Simulation summary

When a Si DB (three Si back bonds) with the DB atom replaced by B near the HfO2/Si(001) interface (bottom interface Si(001)/HfO2, no. 2, 0.7 Å on the Si side) is calculated with HISS (remark: one site in one model; one charge is only metastable; the same calculation in HSE06 missed its lab check), the (-1/-2) charge transition level above the Si VBM is 1.74 eV.
We ran TASK on interstitial H near the interface of Al2O3 on Si(001) (0.0 Å into the amorphous Al2O3 from interface 2, the lower (001) face of Si against Al2O3, bonded to 1 Si at charge +1, bonded to 1 Si at charge -1) (remark: one site in one model; a metastable level in HSE06; its rebonding leaves an atom further out short of a bond; the same calculation in HSE06 missed its lab check) and found that its (+1/0) charge transition level above the Si VBM is 0.79 eV.
When a regular Si-Si bond near the interface of SiO2 on Si(001) after nitridation of the SiO2, with 2 Cl atoms added (depth in Si = 1.2 Å, relative to interface 1) is calculated with HISS (remark: one site in one model; a metastable level in HSE06; includes a wider rearrangement of the stack; the defect moves or rebonds away from this site; the same calculation in HSE06 missed its lab check), the (+2/+1) charge transition level above the Si VBM is 0.74 eV.
When an O vacancy with added 2 F near the interface of Si4O5N2 on Si(001) (0.6 Å into the Si from interface 2) is calculated with TASK (remark: one site in one model; one charge is only metastable; a nearby site is lower; a lower state of another sort isn't counted; the same calculation in HSE06 missed its lab check), the (+2/+1) charge transition level above the Si VBM is -0.31 eV and the (+2/0) charge transition level above the Si VBM is -0.58 eV.
We ran HSE06 on interstitial O near the interface of HfO2/SiO2 on Si(001) (0.1 Å into the amorphous SiO2 from interface 2, the first interface of SiO2 with HfO2, bonded to 1 Hf + 1 O + 1 Si at charge 0, bonded to 1 Hf + 1 Si at charge -2) (remark: one site in one model; one charge is only metastable; the defect moves or rebonds away from this site; its depth differs with its charge; this method missed its lab check) and found that its (0/-2) charge transition level above the Si VBM is -1.49 eV, its EC − Et (0/-2, Si) is 2.61 eV, its 0/-2 trap level above the valence band edge of amorphous SiO2 is 2.02 eV, its (0/-2) charge transition level below the CBM of amorphous SiO2 is 5.45 eV, its 0/-2 trap level above the valence band edge of amorphous HfO2 is 1.71 eV and its (0/-2) charge transition level below the CBM of amorphous HfO2 is 3.85 eV.
We ran HISS on interstitial O near the interfaces of the Hf0.5Zr0.5O2/SiO2 stack on Si(001) (1.5 Å into the amorphous SiO2 from interface 3, the second interface of SiO2 with Hf0.5Zr0.5O2, bonded to 1 O + 1 Si at charge 0, bonded to 2 Si at charge -2) (remark: one site in one model; a metastable level in HSE06; not converged with the cell's size; the same calculation in HSE06 missed its lab check) and found that its (0/-1) charge transition level above the Si VBM is 0.04 eV.
When a Si vacancy near the interface of Si2N2O on Si(001) (3.5 Å into the Si from interface 1) is calculated with HSE06 (remark: one site in one model; a nearby site is lower; a lower state of another sort isn't counted; a broken-symmetry spin state; this method missed its lab check), the (0/-1) charge transition level above the Si VBM is 0.75 eV and the (-1/-2) charge transition level above the Si VBM is 1.10 eV.
When the H-decorated N vacancy close to the interface of Si3N4 on Si(001) (distance from interface 1 into the amorphous Si3N4: 3.7 Å) is calculated with TASK (remark: one site in one model; one charge is only metastable; the glass itself may hold the carrier; the passivant doesn't stay bonded at the defect; its depth differs with its charge; the same calculation in HSE06 missed its lab check), the (+2/0) charge transition level above the Si VBM is -0.47 eV and the (+1/0) charge transition level above the Si VBM is -0.92 eV.